VPtSi (F-43m) by PET-OMat-S (machine-learned potential) (remark: without LO-TO splitting) => highest-frequency Γ mode without LO–TO splitting 278 1/cm